Crystal, System, Theory, Remark, Result
a-B2O3/ML MoS2 interface, -, dielectric-dependent PBE0, a learned potential made the glass; this method failed its lab check, calculated gate dielectric bandgap 10.383 eV
Se in place of Si at the interface of NiSi(100) on Si(111), 0.65×10¹⁴ per cm², r²SCAN, the contact is strongly strained; an idealized interface; this method failed its lab check, segregation energy from bulk Si -1.43 eV; E_seg (relative to bulk NiSi) -1.17 eV
cubic Pd3Sn(110) deposited on monoclinic Ba3As14(010), -, r2SCAN+rVV10, this method failed a lab check: work of separation, work of separation (WoS) 1.95 J/m2
Os(0001) bonded to MgCO3(10−14), -, r2SCAN+rVV10, this method failed a lab check: a work of adhesion's change between two substrates, interfacial cleavage energy 0.64 J/m2; W_ad (capped at 2γ_metal) 0.64 J/m2; equilibrium wetting angle θ_eq 145 deg
3C-Ag(100) deposited on orthorhombic PtGeSe(010), -, r2SCAN+rVV10, -, minimum distance across the interface d_min 2.66 Å; interfacial dipole energy -1.04 eV
a-Tm0.8Ta0.2O1.7/4H-SiC interface, -, r2SCAN with hybrid band edges, a learned potential made the glass; this method failed a lab check: barrier for electrons; 4f levels left out, conduction-edge offset (Tm0.8Ta0.2O1.7 relative to 4H-SiC) 0.393 eV
NiAl(110) bonded to Ca-ended CaZrO3(010), -, r2SCAN+rVV10 with HSE06 band edges, -, φ_Bn 1.58 eV
Lu3Si5/AlN(000-1), -, r2SCAN with HSE06 band edges, this method failed its lab check, φ_Bn 1.59 eV; φ_Bp 4.02 eV
1L-MoTeSe/1L-ZrSSe, -, HSE06 with r2SCAN's spin-orbit shift, -, calculated E_g(ZrSSe) 1.376 eV; calculated E_g(MoTeSe) 1.592 eV
TaPd3/4H-SiC(0001), -, r2SCAN with HSE06 band edges, this method failed its lab check, φ_Bn 1.67 eV; φ_Bp 1.47 eV
"LaSi/Si(001), with N segregated at the interface", -, r2SCAN with HSE06 band edges, this method failed its lab check, φ_Bn 0.29 eV; φ_Bp 0.83 eV
NbC on β-Ga2O3(100), -, r²SCAN, -, areal energy density of the interface 1.30 J/m2
ZrB12/GaAs(110), -, r2SCAN with HSE06 band edges, this method failed its lab check, φ_Bn 0.40 eV; φ_Bp 0.83 eV
"Bi in place of Si at the interface of NiSi2(111) on Si(111), type B", 1.95×10¹⁴ per cm², HSE, a nearly equal site gives another shift; an idealized interface; the same calculation in r2SCAN failed its lab check, "relative energy when substituting for Si in the bulk-like region of Si (main interface site = 0) 0.73 eV; dopant energy on the Si lattice site in the third Si atomic layer from the interface, relative to the primary interface site 0.38 eV; ΔE vs. main interface site (Si site, atomic layer 1 of Si) 0.15 eV; ΔE vs. main interface site (Si site, NiSi2 atomic layer 1) 0.00 eV; substitutional impurity energy on the silicon site in the bulk region of NiSi2, referenced to the principal interface site 1.74 eV"
"IrSi/Si(110), with As segregated at the interface", -, r2SCAN with HSE06 band edges, this method failed its lab check, φ_Bn 0.36 eV; φ_Bp 0.75 eV
CoAl/β-Ga2O3(001), -, r²SCAN, -, areal energy density of the interface -1.20 J/m2